Computed values

## TiBiO3 in Pm-3m
DFT-PBE results
net magnetization: 0.03 μB per atom

## Sn3Se5S, sheet, -1% biaxial strain in its plane
DFT-PBE results
remark: doubtful
conduction band minimum below the vacuum level: 5.23 eV

## monoclinic ordered YSc0.5In0.5N2 in C2/m, -2.4% uniaxial strain along [001]
DFT-PBEsol results
cell volume per atom: 12.9 Å^3/atom

## tetragonal VCoB2 in I-4m2
DFT (r2SCAN) results
density of electronic states g(E) within roughly 0.2 eV on either side of the Fermi level: 0.435 states/eV per atom

## orthorhombic Hf2ZrC3 in Cmmm
SevenNet-l3i5 (machine-learned potential) results
configurational energy (I4/mmm ordering taken as zero): 1.877 meV atom⁻¹

## W2S3Se, sheet
vdW-DF-cx results
remark: doubtful
conduction band minimum below the vacuum level: 3.60 eV

## tetragonal ordered Sc0.5In0.5N in P4/mmm, +1.12% shear strain between [100] and [001]
DFT (r2SCAN) results
calculated E_gap: 0.98 eV

## monoclinic MnNiSb2S6 in C2
rev-vdW-DF2 results
density of electronic states g(E) within roughly 0.2 eV on either side of the Fermi level: 0.504 states/eV per atom
spin polarisation of the electronic states near the Fermi level: 15.66 %
largest atomic spin magnetic moment: 2.449 μ_B

## MnPtGe in P42/mmc
MACE-MPA-0 (machine-learned potential) results
arithmetic mean of the Voigt and Reuss shear moduli: 24.48 GPa
modulus of elasticity (Hill average): 68.81 GPa
elastic constant C11: 146.1 GPa
elastic constant C12: 89.34 GPa
elastic constant C13: 119.2 GPa
elastic constant C33: 175.2 GPa

## Sr2CaMoO6 in Fm-3m
DFT (r2SCAN) results
remark: without LO-TO splitting
highest Γ-point phonon frequency: 855 1/cm

## rhombohedral RbLaAsCl in R3m
PET-OMAD-S (machine-learned potential) results
formation enthalpy: -1.45 eV/atom

## tetragonal ordered CdS0.5Te0.5 in P4/mmm
LAK results
calculated E_gap: 0.00 eV